## melt-quenched amorphous InGaZnO$_4$ (quench rate 270 K/ps), Ga atom (neighbours O at 1.83, 1.86, 1.87 and 1.88 Å; nearest metal Zn at 2.89 Å), defect-free, quenched sample 4
HSE06 ΔSCF on r2SCAN geometries results
remark: not checked against measurements; a learned potential made the glass
core-level Ga 2p binding-energy shift (relative to its element's mean in the defect-free film): 0.16 eV

## polar orthorhombic (Pca21) Hf$_{0.5}$Zr$_{0.5}$O$_2$ with Yb on 12.5% of the cation sites and compensating vacancies on 3.12% of the O sites, stress-free, one quasi-random Hf14Zr14Yb4O62 cell, single domain, axis 1 the long one and 3 along the polarization as counted from fluorite
DFT-LDA results
remark: not checked against measurements
piezoelectric constant e31: 0.70 C/m²
piezoelectric constant e32: -1.03 C/m²
piezoelectric constant e15: 0.32 C/m²
piezoelectric constant e24: 0.95 C/m²

## bare Mo(110), reaction [C5H14NSi]* + SiH2(NEt2)2 → NEt2* + [C5H14NSi]SiH2(NEt2)* (SiH2(NEt2)2 = bis(diethylamino)silane) at a full inhibitor layer of (dimethylamino)trimethylsilane (bound by SiMe3(NMe2) → SiC5H14N* + ½ H2; 2.0 per nm²), 1.54 nm² cell
rev-vdW-DF2//r2SCAN+rVV10 results
remark: not checked against measurements; from a constrained structure, not a true saddle
transition-state energy (relative to the separated reactants): 2.79 eV
activation barrier (from the adsorbed state): 3.31 eV

## 2H-MoS$_2$, F on the S site (FS), 2H polytype, at the measured lattice, charge +1, atom: Mo with 1 F at 2.21 Å and 5 S at 2.38 to 2.39 Å, 2.2 Å from the defect
r2SCAN ΔSCF results
remark: such values missed their lab check, which had only other elements
core-level Mo 3d binding-energy shift (relative to the perfect crystal): 0.70 eV
initial-state part of the Mo 3d shift (relative to the perfect crystal): 0.75 eV
final-state (screening) part of the Mo 3d shift (relative to the perfect crystal): -0.05 eV

## low-k OSG Si-O scission by HF with HCl (aqueous, cluster model Si(OSiH$_3$)$_2$(CH$_3$)-OSiH$_3$), 3 further explicit waters, etchant at 1 mol/L, its parts already together, associative path
B3LYP-D4/C-PCM results
remark: this method missed its lab check
Gibbs energy rise at 25 °C (between the two points that set ωB97M-V's barrier): 89.2 kJ/mol

## the aqueous equilibrium [Mg(H2O)6]²⁺ + C3H2O4²⁻ ⇌ [Mg(C3H2O4)(H2O)4] + 2 H2O, ligand, in any protonation state: malonate
r2SCAN-D4/SMD//B3LYP-D4 with 12 explicit outer waters results
remark: the same calculation in ωB97M-V/SMD missed its lab check; the method's mean absolute error on like measurements is 1.9 log units
log10 of the binding constant at 25 °C: 3.4

## gas-phase dissociative electron attachment e⁻ + ZnMe(nBu) → ZnMe + nBu⁻
r2SCAN-D4//ωB97X-D3(BJ) results
remark: not checked against measurements
thermochemical threshold energy at 0 K: 2.89 eV

## amorphous In-Ga-Zn-O (In:Ga:Zn = 1:4:1), In atom (with a share of the trapped electrons; neighbours O at 2.09, 2.14, 2.24, 2.31 and 2.59 Å; nearest metal In at 2.82 Å; 3.92 Å from the defect) at interstitial H (charge -1; as a hydroxyl; nearest metals Ga at 2.4 Å, Ga at 2.5 Å, In at 2.6 Å, Ga at 2.7 Å and In at 2.9 Å)
LAK ΔSCF on r2SCAN geometries results
remark: not checked against measurements; a learned potential made the glass; metals trap two of the electrons, and in HSE06 such forms are almost never as stable as charge +1; includes a lasting rearrangement of the glass; without the cell's charged background, about 0.2 eV higher per unit of positive charge
core-level In 3d binding-energy shift (relative to its element's mean in the defect-free film): -0.43 eV

## α-quartz SiO2 (P3221), vanadium (V, which isn't a vacancy) on Si's site, net spin 0 μB at charge +1 and 1 μB at charge 0
r²SCAN results
remark: such energies were too low in their lab check
vertical emission energy if radiative (electron capture at charge +1): 2.94 eV
vertical photoionization energy (electron release from charge 0): 5.23 eV
vertical emission energy if radiative (hole capture at charge 0): 1.38 eV
vertical photoionization energy (hole release from charge +1): 3.67 eV

## the reaction Al(CH3)2* → Al(CH3)* + CH3* on Ru(10-15)
RPBE//rev-vdW-DF2 results
remark: this method puts whole depositions too far uphill
reaction energy (each species adsorbed separately): -0.67 eV

## bare W(100), one impact of a neutral 8 eV He atom, incident along the normal, on a line that passes 0.93 Å from W at the top and 1.44 Å from W 1.5 Å below the top, slab at 0 K, depths below the host's highest atom, negative above it
r2SCAN molecular dynamics results
remark: one trajectory, not a mean
kinetic energy of the slab (at 19.6 fs): 0.23 eV
kinetic energy of the slab (at 23.6 fs): 0.26 eV
kinetic energy of the slab (at 32 fs): 0.34 eV
kinetic energy of the slab (at 39.1 fs): 0.30 eV
kinetic energy of the slab (at 42.5 fs): 0.27 eV
kinetic energy of the slab (at 49.4 fs): 0.22 eV

## SiGe:In (F-43m, N_In = 8.7×10²⁰ cm⁻³, 3.7% of Si sites), ordered alloy, periodic array of neutral dopants, at the undoped r2SCAN lattice, no spin-orbit coupling
LAK on r2SCAN geometries results
remark: not checked against measurements; the mass is rough, as the band is strongly mixed
band velocity relative to the undoped band's (corrected for the array's band folding, at the Fermi surface): 0.96

## substrate-free HfO$_2$ film 5 cation layers thick, cut parallel to the (111) plane of the monoclinic P21/c crystal, with 4 H2O taken up on each face per 49 Å² cell
one-shot HSE06 on r2SCAN+rVV10 orbitals and geometries results
remark: not checked against measurements; sensitive to the arrangement of H; the k-mesh can miss a band edge
electron affinity (from the bulk band edge, mean of both faces): 1.29 eV

## gas-phase reaction Mn(MeCp)(CO)3 + H2O → Mn(OH)(CO)3 + MeCpH
ωB97M(2)//PBE0-D3(BJ) results
remark: not checked against measurements; the saddle lies below the separated products; far from the other functionals; the barrier from the reactants' complex may be much higher
activation enthalpy at 298 K (one step, from separated reactants): 248.9 kJ/mol

## RhSi (P2$_1$3, #198), 0.2 at.% excess Rh
PBEsol + dilute-defect thermodynamics results
remark: the same calculation in r2SCAN missed its lab check on diffusion in compounds
effective activation energy at 300 °C of diffusion by the Rh vacancy, formation plus migration: 5.17 eV
effective activation energy at 300 °C of diffusion by the Si vacancy, formation plus migration: 1.14 eV
effective activation energy at 300 °C of diffusion by the Rh antisite-vacancy pair, formation plus migration: 1.13 eV
effective activation energy at 300 °C of diffusion by the Rh interstitial, formation plus migration: 4.39 eV
effective activation energy at 300 °C of diffusion by the Si interstitial, formation plus migration: 6.79 eV

## CdTe (F$\bar{4}$3m, #216), coherent (111) twin boundary, a rotation twin
PBEsol on r2SCAN geometries results
remark: not checked against measurements
fault energy: 5.9 mJ/m²